Calculated properties

Q: What does r²SCAN ΔSCF give for B on Ge's site next to S on Ge's site in diamond-cubic Ge (Fd-3m) (at the measured lattice, charge +1, atom: Ge with 1 S at 2.43 Å and 3 Ge at 2.45 to 2.47 Å, 2.4 Å from the defect) (remark: such values missed their lab check; one k-point can split like atoms by about 0.3 eV)?
A: The initial-state Ge 2p binding-energy shift with respect to the pristine crystal is 0.75 eV.